* MnCu4Te4 (space group No. 12): r²SCAN energy of formation -0.15 eV per atom
* Zn24Mg7RaO32 (space group No. 1): r2SCANh energy of formation -1.94 eV per atom
* CdPdLa (space group No. 189): r²SCAN energy of formation -0.73 eV per atom
* Cu3Lu2CsSe5 (space group No. 63): r²SCAN energy of formation -1.26 eV per atom
* Ir3PrB2 (space group No. 191): GGA-PBEsol energy of formation -0.62 eV per atom
* Al8In3Sb13 (space group No. 1), no spin: HSEsol energy of formation -0.16 eV per atom
* MgAgAs-type PbAuY: r²SCAN energy of formation -0.82 eV per atom
* Sr23MgSn4O32 (space group Cmmm), no spin: r2SCANh energy of formation -2.76 eV per atom